Relaxed structures from a DFT study of these cases:
- tricarbonyl(2,3-dimethylbutadiene)ruthenium adsorbed on bare TiC(100)
- the reaction Ru(dmbd)(CO)3 → Ru(dmbd)(CO)2* + CO* (Ru(dmbd)(CO)3 = tricarbonyl(2,3-dimethylbutadiene)ruthenium) on bare TiC(100)
- the reaction Ru(dmbd)(CO)3 → C9H9O3Ru* + H* (by C-H scission; Ru(dmbd)(CO)3 = tricarbonyl(2,3-dimethylbutadiene)ruthenium) on bare TiC(100)

They can include metastable forms and reference structures, such as a clean host or a free molecule. Learned potentials proposed many of the starting structures, and made any amorphous part.

A slab (C61H10O3RuTi52), relaxed in r2SCAN+rVV10 with the first 52 atoms held:
127
Lattice="11.0156 0 0 0 11.0156 0 0 0 27.5" pbc="T T F"
C 0 0 6
Ti 2.118 0.424 6
C 4.237 0.847 6
Ti 6.355 1.271 6
C 8.474 1.695 6
Ti 10.592 2.118 6
C 1.695 2.542 6
Ti 3.813 2.966 6
C 5.932 3.389 6
Ti 8.05 3.813 6
C 10.168 4.237 6
Ti 1.271 4.66 6
C 3.389 5.084 6
Ti 5.508 5.508 6
C 7.626 5.932 6
Ti 9.745 6.355 6
C 0.847 6.779 6
Ti 2.966 7.203 6
C 5.084 7.626 6
Ti 7.203 8.05 6
C 9.321 8.474 6
Ti 0.424 8.897 6
C 2.542 9.321 6
Ti 4.66 9.745 6
C 6.779 10.168 6
Ti 8.897 10.592 6
Ti 0 0 8.16
C 2.118 0.424 8.16
Ti 4.237 0.847 8.16
C 6.355 1.271 8.16
Ti 8.474 1.695 8.16
C 10.592 2.118 8.16
Ti 1.695 2.542 8.16
C 3.813 2.966 8.16
Ti 5.932 3.389 8.16
C 8.05 3.813 8.16
Ti 10.168 4.237 8.16
C 1.271 4.66 8.16
Ti 3.389 5.084 8.16
C 5.508 5.508 8.16
Ti 7.626 5.932 8.16
C 9.745 6.355 8.16
Ti 0.847 6.779 8.16
C 2.966 7.203 8.16
Ti 5.084 7.626 8.16
C 7.203 8.05 8.16
Ti 9.321 8.474 8.16
C 0.424 8.897 8.16
Ti 2.542 9.321 8.16
C 4.66 9.745 8.16
Ti 6.779 10.168 8.16
C 8.897 10.592 8.16
C -0.001 0 10.324
Ti 2.118 0.424 10.307
C 4.238 0.848 10.324
Ti 6.351 1.27 10.301
C 8.475 1.695 10.319
Ti 10.592 2.114 10.301
C 1.695 2.541 10.321
Ti 3.815 2.961 10.3
C 5.931 3.39 10.32
Ti 8.05 3.813 10.296
C 10.168 4.237 10.319
Ti 1.27 4.661 10.296
C 3.389 5.084 10.317
Ti 5.508 5.508 10.296
C 7.626 5.932 10.32
Ti 9.745 6.355 10.296
C 0.847 6.778 10.318
Ti 2.966 7.202 10.295
C 5.085 7.626 10.318
Ti 7.202 8.05 10.295
C 9.321 8.474 10.319
Ti 0.422 8.902 10.301
C 2.542 9.323 10.32
Ti 4.66 9.75 10.301
C 6.778 10.168 10.318
Ti 8.902 10.594 10.301
Ti 11.014 0.001 12.438
Ti 4.239 0.848 12.438
Ti 8.469 1.696 12.395
Ti 1.694 2.546 12.393
Ti 5.933 3.392 12.397
Ti 10.168 4.236 12.398
Ti 3.39 5.082 12.391
Ti 7.626 5.932 12.399
Ti 0.847 6.781 12.395
Ti 5.084 7.628 12.394
Ti 9.319 8.471 12.394
Ti 2.542 9.319 12.391
Ti 6.783 10.167 12.393
C 2.118 0.425 12.502
C 6.363 1.273 12.497
C 10.591 2.124 12.502
C 3.813 2.971 12.501
C 8.049 3.814 12.503
C 1.272 4.66 12.504
C 5.508 5.507 12.505
C 9.743 6.356 12.505
C 2.966 7.202 12.496
C 7.203 8.05 12.505
C 0.425 8.89 12.499
C 4.661 9.737 12.5
C 8.889 10.589 12.497
O 4.28 0.778 14.968
H 1.954 7.062 14.96
H 3.945 7.465 14.962
O 11.002 10.94 14.964
C 3.561 0.149 15.614
C 0.891 10.636 15.611
H 0.386 7.397 15.723
H 5.268 8.352 15.746
C 1.418 7.096 15.911
C 4.42 7.687 15.92
H 1.394 6.079 16.316
H 4.817 6.748 16.32
Ru 2.36 10.219 16.741
C 2.067 8.01 16.905
C 3.468 8.285 16.91
H 0.208 8.596 17.809
H 4.96 9.534 17.822
C 1.284 8.682 17.905
C 3.931 9.204 17.912
C 2.088 0.573 18.046
O 1.932 1.357 18.864
H 1.635 8.728 18.928
H 3.584 9.114 18.934

A slab (C61H10O3RuTi52), relaxed in r2SCAN+rVV10 with the first 52 atoms held:
127
Lattice="11.0156 0 0 0 11.0156 0 0 0 27.5" pbc="T T F"
C 0 0 6
Ti 2.118 0.424 6
C 4.237 0.847 6
Ti 6.355 1.271 6
C 8.474 1.695 6
Ti 10.592 2.118 6
C 1.695 2.542 6
Ti 3.813 2.966 6
C 5.932 3.389 6
Ti 8.05 3.813 6
C 10.168 4.237 6
Ti 1.271 4.66 6
C 3.389 5.084 6
Ti 5.508 5.508 6
C 7.626 5.932 6
Ti 9.745 6.355 6
C 0.847 6.779 6
Ti 2.966 7.203 6
C 5.084 7.626 6
Ti 7.203 8.05 6
C 9.321 8.474 6
Ti 0.424 8.897 6
C 2.542 9.321 6
Ti 4.66 9.745 6
C 6.779 10.168 6
Ti 8.897 10.592 6
Ti 0 0 8.16
C 2.118 0.424 8.16
Ti 4.237 0.847 8.16
C 6.355 1.271 8.16
Ti 8.474 1.695 8.16
C 10.592 2.118 8.16
Ti 1.695 2.542 8.16
C 3.813 2.966 8.16
Ti 5.932 3.389 8.16
C 8.05 3.813 8.16
Ti 10.168 4.237 8.16
C 1.271 4.66 8.16
Ti 3.389 5.084 8.16
C 5.508 5.508 8.16
Ti 7.626 5.932 8.16
C 9.745 6.355 8.16
Ti 0.847 6.779 8.16
C 2.966 7.203 8.16
Ti 5.084 7.626 8.16
C 7.203 8.05 8.16
Ti 9.321 8.474 8.16
C 0.424 8.897 8.16
Ti 2.542 9.321 8.16
C 4.66 9.745 8.16
Ti 6.779 10.168 8.16
C 8.897 10.592 8.16
Ti 2.11 0.423 10.313
C 4.24 0.851 10.315
Ti 6.353 1.273 10.286
C 8.473 1.696 10.312
Ti 10.588 2.123 10.283
C 1.696 2.547 10.319
Ti 3.816 2.971 10.288
C 5.931 3.387 10.31
Ti 8.051 3.808 10.282
C 10.165 4.229 10.309
Ti 1.284 4.652 10.302
C 3.391 5.084 10.324
Ti 5.502 5.496 10.298
C 7.63 5.928 10.306
Ti 9.739 6.356 10.295
Ti 2.953 7.197 10.345
C 5.085 7.627 10.335
Ti 7.201 8.05 10.278
C 9.332 8.476 10.347
Ti 0.428 8.911 10.258
Ti 4.666 9.75 10.293
C 6.772 10.168 10.314
Ti 8.906 10.593 10.311
C 0.001 11.001 10.336
C 0.844 6.796 10.362
C 2.524 9.321 10.368
Ti 4.25 0.871 12.39
Ti 8.45 1.702 12.384
Ti 1.7 2.551 12.388
Ti 5.948 3.386 12.386
Ti 10.152 4.218 12.381
Ti 7.617 5.905 12.37
Ti 0.768 6.682 12.436
Ti 5.154 7.627 12.383
Ti 9.233 8.453 12.415
Ti 6.78 10.188 12.387
Ti 10.972 0.13 12.478
C 2.153 0.455 12.486
C 6.359 1.275 12.49
C 10.586 2.126 12.497
C 3.823 2.965 12.506
C 8.048 3.807 12.491
C 1.236 4.641 12.484
Ti 3.43 5.011 12.504
C 5.551 5.49 12.461
C 9.729 6.336 12.487
C 3.001 7.2 12.519
C 7.211 8.045 12.498
Ti 2.626 9.41 12.472
C 4.664 9.753 12.508
C 8.857 10.601 12.478
C 0.413 8.849 12.962
C 2.765 6.859 13.895
C 0.414 9.61 14.137
O 3.371 5.847 14.41
O 0.003 10.709 14.539
H 9.058 7.269 14.928
Ru 1.47 8.097 14.996
H 9.96 5.345 15.125
H 0.55 4.612 15.328
C 2.985 9.136 15.441
H 9.044 8.956 15.512
C 10.809 5.239 15.803
C 9.257 7.918 15.784
O 3.858 9.699 15.937
C 0.383 6.554 16.207
C 10.661 7.778 16.284
H 2.404 5.842 16.384
C 1.75 6.67 16.625
H 8.546 7.644 16.57
H 10.46 4.714 16.699
H 10.915 9.874 16.688
C 0.361 8.9 16.785
H 2.005 7.194 17.538
H 1.038 8.799 17.621

A slab (C61H10O3RuTi52), relaxed in r2SCAN+rVV10 with the first 52 atoms held:
127
Lattice="11.0156 0 0 0 11.0156 0 0 0 27.5" pbc="T T F"
C 0 0 6
Ti 2.118 0.424 6
C 4.237 0.847 6
Ti 6.355 1.271 6
C 8.474 1.695 6
Ti 10.592 2.118 6
C 1.695 2.542 6
Ti 3.813 2.966 6
C 5.932 3.389 6
Ti 8.05 3.813 6
C 10.168 4.237 6
Ti 1.271 4.66 6
C 3.389 5.084 6
Ti 5.508 5.508 6
C 7.626 5.932 6
Ti 9.745 6.355 6
C 0.847 6.779 6
Ti 2.966 7.203 6
C 5.084 7.626 6
Ti 7.203 8.05 6
C 9.321 8.474 6
Ti 0.424 8.897 6
C 2.542 9.321 6
Ti 4.66 9.745 6
C 6.779 10.168 6
Ti 8.897 10.592 6
Ti 0 0 8.16
C 2.118 0.424 8.16
Ti 4.237 0.847 8.16
C 6.355 1.271 8.16
Ti 8.474 1.695 8.16
C 10.592 2.118 8.16
Ti 1.695 2.542 8.16
C 3.813 2.966 8.16
Ti 5.932 3.389 8.16
C 8.05 3.813 8.16
Ti 10.168 4.237 8.16
C 1.271 4.66 8.16
Ti 3.389 5.084 8.16
C 5.508 5.508 8.16
Ti 7.626 5.932 8.16
C 9.745 6.355 8.16
Ti 0.847 6.779 8.16
C 2.966 7.203 8.16
Ti 5.084 7.626 8.16
C 7.203 8.05 8.16
Ti 9.321 8.474 8.16
C 0.424 8.897 8.16
Ti 2.542 9.321 8.16
C 4.66 9.745 8.16
Ti 6.779 10.168 8.16
C 8.897 10.592 8.16
C 0 0 10.321
Ti 2.119 0.424 10.297
C 4.236 0.848 10.32
Ti 6.355 1.271 10.297
C 8.474 1.695 10.32
Ti 10.592 2.118 10.297
C 1.695 2.542 10.32
Ti 3.813 2.966 10.298
C 5.932 3.39 10.32
Ti 8.049 3.815 10.299
C 10.169 4.235 10.317
Ti 1.272 4.66 10.295
C 3.39 5.084 10.32
Ti 5.511 5.508 10.3
C 7.626 5.931 10.323
Ti 9.741 6.357 10.302
C 0.849 6.779 10.317
Ti 2.966 7.203 10.296
C 5.084 7.626 10.319
Ti 7.206 8.048 10.304
C 9.321 8.474 10.323
Ti 0.421 8.897 10.299
C 2.542 9.321 10.319
Ti 4.659 9.745 10.296
C 6.779 10.169 10.319
Ti 8.898 10.589 10.3
Ti 0.001 0.002 12.398
Ti 4.236 0.848 12.4
Ti 8.473 1.694 12.398
Ti 1.695 2.542 12.399
Ti 5.931 3.388 12.398
Ti 10.17 4.236 12.391
Ti 3.391 5.085 12.398
Ti 7.627 5.927 12.422
Ti 0.849 6.777 12.392
Ti 5.081 7.629 12.395
Ti 9.326 8.474 12.423
Ti 2.541 9.321 12.398
Ti 6.775 10.17 12.395
C 2.118 0.424 12.503
C 6.354 1.272 12.502
C 10.593 2.118 12.504
C 3.813 2.966 12.503
C 8.05 3.81 12.504
C 1.272 4.66 12.505
C 5.504 5.507 12.504
C 9.753 6.349 12.484
C 2.965 7.203 12.503
C 7.192 8.057 12.496
C 0.427 8.898 12.504
C 4.658 9.746 12.5
C 8.896 10.596 12.505
H 7.369 6.775 14.68
H 8.463 8.382 14.668
H 10.211 4.151 15.09
H 0.918 6.613 15.076
C 7.725 6.068 15.429
C 9.262 8.315 15.407
H 9.833 9.226 15.541
H 7.084 5.208 15.582
C 9.127 5.898 15.687
C 9.931 7.073 15.674
C 0.388 7.025 15.947
C 9.704 4.547 15.981
H 0.785 8.024 16.127
H 8.92 3.838 16.245
H 10.448 4.567 16.777
H 0.644 6.385 16.791
Ru 8.291 7.348 17.145
C 6.705 8.426 17.141
O 5.759 9.065 17.07
C 7.765 6.044 18.437
C 9.322 8.335 18.413
O 9.962 8.941 19.144
O 7.449 5.237 19.186

A slab (C61H10O3RuTi52), relaxed in r2SCAN+rVV10 with the first 52 atoms held:
127
Lattice="11.0156 0 0 0 11.0156 0 0 0 27.5" pbc="T T F"
C 0 0 6
Ti 2.118 0.424 6
C 4.237 0.847 6
Ti 6.355 1.271 6
C 8.474 1.695 6
Ti 10.592 2.118 6
C 1.695 2.542 6
Ti 3.813 2.966 6
C 5.932 3.389 6
Ti 8.05 3.813 6
C 10.168 4.237 6
Ti 1.271 4.66 6
C 3.389 5.084 6
Ti 5.508 5.508 6
C 7.626 5.932 6
Ti 9.745 6.355 6
C 0.847 6.779 6
Ti 2.966 7.203 6
C 5.084 7.626 6
Ti 7.203 8.05 6
C 9.321 8.474 6
Ti 0.424 8.897 6
C 2.542 9.321 6
Ti 4.66 9.745 6
C 6.779 10.168 6
Ti 8.897 10.592 6
Ti 0 0 8.16
C 2.118 0.424 8.16
Ti 4.237 0.847 8.16
C 6.355 1.271 8.16
Ti 8.474 1.695 8.16
C 10.592 2.118 8.16
Ti 1.695 2.542 8.16
C 3.813 2.966 8.16
Ti 5.932 3.389 8.16
C 8.05 3.813 8.16
Ti 10.168 4.237 8.16
C 1.271 4.66 8.16
Ti 3.389 5.084 8.16
C 5.508 5.508 8.16
Ti 7.626 5.932 8.16
C 9.745 6.355 8.16
Ti 0.847 6.779 8.16
C 2.966 7.203 8.16
Ti 5.084 7.626 8.16
C 7.203 8.05 8.16
Ti 9.321 8.474 8.16
C 0.424 8.897 8.16
Ti 2.542 9.321 8.16
C 4.66 9.745 8.16
Ti 6.779 10.168 8.16
C 8.897 10.592 8.16
Ti 2.11 0.424 10.313
C 4.241 0.851 10.315
Ti 6.353 1.273 10.286
C 8.473 1.696 10.312
Ti 10.588 2.122 10.283
C 1.696 2.547 10.32
Ti 3.816 2.972 10.288
C 5.931 3.387 10.31
Ti 8.051 3.808 10.281
C 10.165 4.229 10.309
Ti 1.284 4.652 10.302
C 3.391 5.084 10.324
Ti 5.501 5.496 10.298
C 7.63 5.928 10.306
Ti 9.74 6.356 10.295
Ti 2.954 7.197 10.345
C 5.085 7.627 10.335
Ti 7.2 8.05 10.277
C 9.331 8.477 10.347
Ti 0.428 8.911 10.259
Ti 4.666 9.75 10.293
C 6.772 10.169 10.313
Ti 8.906 10.593 10.31
C 0.001 11.001 10.336
C 0.844 6.796 10.362
C 2.524 9.321 10.369
Ti 4.25 0.871 12.39
Ti 8.45 1.702 12.384
Ti 1.7 2.551 12.388
Ti 5.948 3.386 12.386
Ti 10.153 4.218 12.382
Ti 7.617 5.905 12.37
Ti 0.768 6.682 12.436
Ti 5.154 7.627 12.383
Ti 9.232 8.452 12.414
Ti 6.78 10.188 12.386
Ti 10.972 0.129 12.479
C 2.154 0.455 12.486
C 6.359 1.275 12.49
C 10.586 2.126 12.498
C 3.823 2.965 12.506
C 8.048 3.807 12.491
C 1.237 4.64 12.486
Ti 3.431 5.012 12.505
C 5.551 5.49 12.461
C 9.728 6.336 12.486
C 3.001 7.2 12.519
C 7.211 8.045 12.497
Ti 2.626 9.409 12.47
C 4.664 9.753 12.507
C 8.857 10.602 12.478
C 0.413 8.85 12.956
C 2.765 6.858 13.895
C 0.413 9.605 14.135
O 3.376 5.851 14.411
O 0.005 10.704 14.54
H 9.031 7.272 14.93
Ru 1.462 8.089 14.995
H 9.931 5.347 15.105
H 0.509 4.595 15.333
H 9.043 8.966 15.492
C 2.971 9.13 15.455
C 10.771 5.235 15.794
C 9.242 7.93 15.777
O 3.839 9.699 15.953
C 0.357 6.546 16.197
C 10.646 7.775 16.276
H 2.373 5.817 16.374
C 1.724 6.649 16.616
H 8.529 7.677 16.568
H 10.403 4.723 16.689
H 10.915 9.868 16.688
C 0.353 8.89 16.783
H 1.982 7.168 17.532
H 1.026 8.78 17.622

A slab (C61H10O3RuTi52), relaxed in r2SCAN+rVV10 with the first 52 atoms held:
127
Lattice="11.0156 0 0 0 11.0156 0 0 0 27.5" pbc="T T F"
C 0 0 6
Ti 2.118 0.424 6
C 4.237 0.847 6
Ti 6.355 1.271 6
C 8.474 1.695 6
Ti 10.592 2.118 6
C 1.695 2.542 6
Ti 3.813 2.966 6
C 5.932 3.389 6
Ti 8.05 3.813 6
C 10.168 4.237 6
Ti 1.271 4.66 6
C 3.389 5.084 6
Ti 5.508 5.508 6
C 7.626 5.932 6
Ti 9.745 6.355 6
C 0.847 6.779 6
Ti 2.966 7.203 6
C 5.084 7.626 6
Ti 7.203 8.05 6
C 9.321 8.474 6
Ti 0.424 8.897 6
C 2.542 9.321 6
Ti 4.66 9.745 6
C 6.779 10.168 6
Ti 8.897 10.592 6
Ti 0 0 8.16
C 2.118 0.424 8.16
Ti 4.237 0.847 8.16
C 6.355 1.271 8.16
Ti 8.474 1.695 8.16
C 10.592 2.118 8.16
Ti 1.695 2.542 8.16
C 3.813 2.966 8.16
Ti 5.932 3.389 8.16
C 8.05 3.813 8.16
Ti 10.168 4.237 8.16
C 1.271 4.66 8.16
Ti 3.389 5.084 8.16
C 5.508 5.508 8.16
Ti 7.626 5.932 8.16
C 9.745 6.355 8.16
Ti 0.847 6.779 8.16
C 2.966 7.203 8.16
Ti 5.084 7.626 8.16
C 7.203 8.05 8.16
Ti 9.321 8.474 8.16
C 0.424 8.897 8.16
Ti 2.542 9.321 8.16
C 4.66 9.745 8.16
Ti 6.779 10.168 8.16
C 8.897 10.592 8.16
Ti 2.112 0.427 10.313
C 4.244 0.851 10.305
Ti 6.355 1.273 10.288
C 8.474 1.696 10.312
Ti 10.599 2.121 10.304
C 1.694 2.551 10.317
Ti 3.811 2.97 10.293
C 5.933 3.39 10.31
Ti 8.048 3.807 10.288
C 10.17 4.227 10.311
Ti 1.274 4.648 10.294
C 3.39 5.084 10.314
Ti 5.508 5.507 10.29
C 7.622 5.93 10.311
Ti 9.738 6.363 10.309
C 0.845 6.788 10.34
Ti 2.961 7.211 10.307
C 5.085 7.628 10.315
Ti 7.202 8.049 10.293
C 9.327 8.473 10.326
Ti 0.407 8.908 10.337
C 2.534 9.323 10.342
Ti 4.665 9.746 10.291
C 6.777 10.165 10.316
Ti 8.907 10.582 10.323
C 0.004 11.006 10.348
C 2.172 0.45 12.437
Ti 4.249 0.861 12.375
Ti 8.464 1.696 12.39
Ti 5.931 3.388 12.392
Ti 10.156 4.237 12.387
Ti 3.402 5.087 12.389
Ti 7.617 5.907 12.386
Ti 0.859 6.718 12.401
Ti 5.089 7.619 12.39
Ti 2.606 9.354 12.44
Ti 6.774 10.183 12.394
Ti 0.005 0.082 12.498
C 6.355 1.278 12.489
C 10.583 2.124 12.488
Ti 1.717 2.558 12.453
C 3.828 2.975 12.487
C 8.042 3.81 12.491
C 1.273 4.669 12.5
C 5.506 5.506 12.491
C 9.726 6.301 12.46
C 2.981 7.193 12.493
C 7.185 8.041 12.502
Ti 9.225 8.436 12.516
C 4.668 9.752 12.495
C 8.857 10.625 12.48
C 0.442 8.885 12.643
C 10.921 9.152 13.962
O 9.909 8.45 14.394
H 3.029 8.796 14.676
O 1.659 2.267 14.796
C 1.205 1.193 14.929
H 1.766 6.928 15.005
Ru 0.609 10.511 15.405
C 2.56 9.402 15.456
C 9.843 0.022 15.762
H 0.24 7.01 15.92
H 3.277 10.064 15.929
O 8.77 0.36 15.994
C 1.308 7.226 15.953
C 1.605 8.666 16.246
H 1.757 6.593 16.725
C 0.937 9.367 17.284
H 2.362 0.002 17.451
H 10.234 8.069 17.507
C 1.315 10.739 17.474
C 10.866 8.73 18.099
H 0.717 0.3 18.171
H 10.236 9.494 18.554
H 0.29 8.14 18.909

A slab (C61H10O3RuTi52), relaxed in r2SCAN+rVV10 with the first 52 atoms held:
127
Lattice="11.0156 0 0 0 11.0156 0 0 0 27.5" pbc="T T F"
C 0 0 6
Ti 2.118 0.424 6
C 4.237 0.847 6
Ti 6.355 1.271 6
C 8.474 1.695 6
Ti 10.592 2.118 6
C 1.695 2.542 6
Ti 3.813 2.966 6
C 5.932 3.389 6
Ti 8.05 3.813 6
C 10.168 4.237 6
Ti 1.271 4.66 6
C 3.389 5.084 6
Ti 5.508 5.508 6
C 7.626 5.932 6
Ti 9.745 6.355 6
C 0.847 6.779 6
Ti 2.966 7.203 6
C 5.084 7.626 6
Ti 7.203 8.05 6
C 9.321 8.474 6
Ti 0.424 8.897 6
C 2.542 9.321 6
Ti 4.66 9.745 6
C 6.779 10.168 6
Ti 8.897 10.592 6
Ti 0 0 8.16
C 2.118 0.424 8.16
Ti 4.237 0.847 8.16
C 6.355 1.271 8.16
Ti 8.474 1.695 8.16
C 10.592 2.118 8.16
Ti 1.695 2.542 8.16
C 3.813 2.966 8.16
Ti 5.932 3.389 8.16
C 8.05 3.813 8.16
Ti 10.168 4.237 8.16
C 1.271 4.66 8.16
Ti 3.389 5.084 8.16
C 5.508 5.508 8.16
Ti 7.626 5.932 8.16
C 9.745 6.355 8.16
Ti 0.847 6.779 8.16
C 2.966 7.203 8.16
Ti 5.084 7.626 8.16
C 7.203 8.05 8.16
Ti 9.321 8.474 8.16
C 0.424 8.897 8.16
Ti 2.542 9.321 8.16
C 4.66 9.745 8.16
Ti 6.779 10.168 8.16
C 8.897 10.592 8.16
Ti 2.114 0.413 10.293
C 4.241 0.847 10.311
Ti 6.357 1.268 10.288
C 8.479 1.692 10.323
Ti 10.585 2.115 10.347
Ti 3.817 2.964 10.299
C 5.934 3.389 10.314
Ti 8.044 3.807 10.296
Ti 1.266 4.657 10.275
C 3.383 5.083 10.337
Ti 5.521 5.513 10.281
C 7.62 5.934 10.315
Ti 9.74 6.355 10.304
C 0.846 6.772 10.34
Ti 2.969 7.206 10.297
C 5.086 7.63 10.313
Ti 7.2 8.053 10.288
C 9.318 8.473 10.315
Ti 0.416 8.913 10.286
C 2.542 9.326 10.313
Ti 4.667 9.746 10.285
C 6.777 10.167 10.311
Ti 8.898 10.595 10.301
C 11.013 11.012 10.334
C 1.689 2.549 10.359
C 10.176 4.232 10.361
Ti 4.252 0.838 12.377
Ti 8.436 1.671 12.427
Ti 1.734 2.45 12.421
Ti 5.934 3.382 12.387
Ti 3.495 5.109 12.382
Ti 7.612 5.945 12.391
Ti 0.828 6.881 12.387
Ti 5.089 7.642 12.388
Ti 9.298 8.476 12.386
Ti 2.562 9.322 12.376
Ti 6.776 10.162 12.39
Ti 11.006 10.987 12.449
C 2.13 0.42 12.476
C 6.352 1.268 12.482
C 3.83 2.953 12.5
C 8.024 3.832 12.481
Ti 10.054 4.237 12.457
C 5.506 5.512 12.493
C 9.722 6.365 12.497
C 2.983 7.23 12.485
C 7.197 8.054 12.494
C 0.424 8.891 12.494
C 4.662 9.748 12.495
C 8.879 10.564 12.488
C 10.588 2.101 12.552
C 1.271 4.663 12.676
C 1.492 4.883 13.947
H 0.72 10.502 14.579
Ru 10.301 2.143 14.748
C 8.457 1.561 14.887
H 2.864 0.446 14.955
C 9.87 3.966 15.099
O 1.721 5.114 15.083
C 0.198 0.181 15.242
H 2.954 2.16 15.385
O 7.563 1.22 15.539
C 2.544 1.192 15.679
O 9.583 4.914 15.696
C 1.05 1.187 15.826
H 10.484 10.678 15.856
H 2.984 0.938 16.65
C 0.415 2.115 16.696
C 10.042 1.912 16.922
H 2.049 3.532 16.852
H 9.655 0.915 17.09
C 1.159 3.214 17.384
H 9.504 2.691 17.45
H 0.519 4.082 17.539
H 1.461 2.849 18.372

A slab (C61H10O3RuTi52), relaxed in r2SCAN+rVV10 with the first 52 atoms held:
127
Lattice="11.0156 0 0 0 11.0156 0 0 0 27.5" pbc="T T F"
C 0 0 6
Ti 2.118 0.424 6
C 4.237 0.847 6
Ti 6.355 1.271 6
C 8.474 1.695 6
Ti 10.592 2.118 6
C 1.695 2.542 6
Ti 3.813 2.966 6
C 5.932 3.389 6
Ti 8.05 3.813 6
C 10.168 4.237 6
Ti 1.271 4.66 6
C 3.389 5.084 6
Ti 5.508 5.508 6
C 7.626 5.932 6
Ti 9.745 6.355 6
C 0.847 6.779 6
Ti 2.966 7.203 6
C 5.084 7.626 6
Ti 7.203 8.05 6
C 9.321 8.474 6
Ti 0.424 8.897 6
C 2.542 9.321 6
Ti 4.66 9.745 6
C 6.779 10.168 6
Ti 8.897 10.592 6
Ti 0 0 8.16
C 2.118 0.424 8.16
Ti 4.237 0.847 8.16
C 6.355 1.271 8.16
Ti 8.474 1.695 8.16
C 10.592 2.118 8.16
Ti 1.695 2.542 8.16
C 3.813 2.966 8.16
Ti 5.932 3.389 8.16
C 8.05 3.813 8.16
Ti 10.168 4.237 8.16
C 1.271 4.66 8.16
Ti 3.389 5.084 8.16
C 5.508 5.508 8.16
Ti 7.626 5.932 8.16
C 9.745 6.355 8.16
Ti 0.847 6.779 8.16
C 2.966 7.203 8.16
Ti 5.084 7.626 8.16
C 7.203 8.05 8.16
Ti 9.321 8.474 8.16
C 0.424 8.897 8.16
Ti 2.542 9.321 8.16
C 4.66 9.745 8.16
Ti 6.779 10.168 8.16
C 8.897 10.592 8.16
C 0.003 0 10.314
Ti 2.112 0.418 10.296
Ti 6.35 1.268 10.275
C 8.467 1.694 10.337
Ti 10.605 2.123 10.281
C 1.689 2.544 10.315
Ti 3.808 2.965 10.304
C 5.93 3.383 10.34
Ti 8.053 3.817 10.297
C 10.17 4.24 10.313
Ti 1.269 4.663 10.288
C 3.386 5.084 10.314
Ti 5.5 5.523 10.286
C 7.626 5.936 10.313
Ti 9.751 6.357 10.285
C 0.845 6.778 10.311
Ti 2.966 7.206 10.301
C 5.081 7.623 10.334
Ti 7.199 8.04 10.293
C 9.325 8.473 10.311
Ti 0.425 8.894 10.288
C 2.547 9.319 10.323
Ti 4.653 9.742 10.347
Ti 8.901 10.59 10.299
C 4.244 0.843 10.361
C 6.774 10.176 10.359
Ti 8.579 1.72 12.382
Ti 1.681 2.555 12.391
Ti 5.912 3.492 12.386
Ti 10.173 4.252 12.388
Ti 3.367 5.087 12.386
Ti 7.646 5.932 12.376
Ti 0.844 6.772 12.39
Ti 5.075 7.598 12.449
Ti 9.336 8.464 12.377
Ti 2.505 9.298 12.427
Ti 6.819 10.076 12.421
Ti 0.003 11.008 12.387
C 2.093 0.442 12.481
Ti 4.123 0.847 12.456
C 10.59 2.123 12.493
C 3.791 2.976 12.496
C 8.067 3.841 12.484
C 1.265 4.664 12.494
C 5.508 5.501 12.494
C 9.746 6.358 12.495
C 2.948 7.175 12.488
C 7.214 8.047 12.476
C 0.421 8.895 12.482
C 4.656 9.727 12.55
C 8.915 10.58 12.5
C 6.356 1.273 12.676
C 6.569 1.502 13.947
H 5.811 7.114 14.577
Ru 4.373 9.767 14.748
C 2.536 9.17 14.89
H 7.959 8.068 14.956
C 3.931 0.572 15.098
O 6.789 1.743 15.082
C 5.291 7.808 15.242
H 8.048 9.786 15.369
O 1.647 8.814 15.54
O 3.637 1.518 15.695
C 7.639 8.821 15.673
C 6.145 8.817 15.821
H 4.567 7.288 15.861
H 8.08 8.577 16.646
C 5.511 9.745 16.691
H 7.145 0.148 16.841
C 4.123 9.54 16.922
H 3.74 8.543 17.094
C 6.255 10.847 17.376
H 5.615 0.699 17.529
H 3.585 10.319 17.451
H 6.559 10.484 18.363
